crystal & case & functional & remark & result \\
\hline
short-circuited Mo(110)/Hf0.5Zr0.5O2(001)/Mo(110) capacitor with a polar Pca2_1 film & 8 cation planes thick, ordered alloy, bcc Mo strained to fit the film, abrupt single-domain model, polarization counted from cubic fluorite, with Ti in place of all the outermost cations at its top interface, polarized toward the top interface & RPBE on r2SCAN+rVV10 geometries & the same calculation in HSE06 missed its lab check & Φ_n (P pointing toward the interface) 1.98 eV \\
amorphous-phase ZrSiO4 & reaction Si-O + NH3 → Si-NH2 + H-O of one molecule with one Si-O bond, via the lowest-energy TS located among the bonds studied & r2SCAN on r2SCAN+rVV10 geometries & barely checked against measurements; a learned potential made the glass; probably about 0.2 eV too low, to judge by coupled cluster on molecules; the search is unsure in glasses with a metal; a higher saddle may lie on the way; includes the molecule's move from another atom, where it may react more easily & activation energy relative to the molecule's lowest-energy state next to the bond 1.15 eV \\
elementary step MoOCl4* → MoCl4* + O* on the Si termination of Mo3Si(110) at 5.2 nm⁻² I precoverage & 1.35 nm² surface supercell & harmonic transition-state theory on rev-vdW-DF2 & this method missed its lab check on clean surfaces' barriers; the layer rearranges into a higher form than its reference, and a lower one may exist; may be too fast, as any rise to the separated fragments isn't counted & decadic logarithm of the forward rate coefficient in s⁻¹ at 200 °C -1.6; decadic logarithm of the forward rate coefficient in s⁻¹ at 300 °C 0.8; decadic logarithm of the forward rate coefficient in s⁻¹ at 400 °C 2.4; log10 of the reactive uptake coefficient at 300 °C, excluding site blocking by the layer 0.0 \\
amorphous In-Ga-O with In:Ga = 1:2 & O atom (bonded to 1 In and 2 Ga; 2.82 Å from the defect) at interstitial H (charge -1; as H on metal; nearest metals Ga at 1.6 Å, In at 2.5 Å, Ga at 2.7 Å, Ga at 2.8 Å and In at 3.5 Å) & r2SCAN & such values missed their lab check; a learned potential made the glass; usually not the lowest form at this charge; includes a lasting rearrangement of the glass & ¹⁷O quadrupolar coupling constant C_Q 5.11 MHz; asymmetry η_Q of the quadrupole coupling tensor 0.56 \\
wurtzite GaN & complex of a Ga vacancy defect and P on the N site, net magnetization 0 μB (q = -1), 1 μB (q = -2) & DD-r2SCAN & the same atoms are lower as another defect; a lower electronic state was found; such values missed their lab check & vertical absorption energy for exciting an electron from the defect at charge -2 to the conduction band 1.95 eV; photon energy of vertical emission on hole capture at charge -2, if radiative 1.74 eV \\
3C-SiC & vanadium at an interstitial site, in the lowest-lying minimum on its diffusion path & r2SCAN & a rival form or path lies close; not checked against measurements & defect relaxation volume in charge state +2 at E_F = E_VBM 14.4 Å3; V_rel (q = +2, E_F = CBM) 13.5 Å3 \\
a-HfO2-coated WS2 monolayer & O atom (bonded to 1 H at 0.96 Å and 2 Hf at 2.09 to 2.26 Å; bonded to the added H; 1.3 Å into the amorphous HfO2 from the interface) at interstitial H (charge +1; 0.5 Å into the amorphous HfO2 from the interface) in a stack & r2SCAN ΔSCF on HSE06+D3(BJ) geometries & atoms' shifts narrowly missed their lab check; one small model of the interface & oxygen 1s binding energy minus its average over the interior of the amorphous HfO2 lacking the defect 1.65 eV \\
gaseous GaH(PH3) & name: hydrido(phosphine)gallium & G0W0@ωB97X-D3(BJ)//ωB97X-D3(BJ) & - & IE of occupied level 1, numbered from the top with degenerate levels merged 7.7 eV \\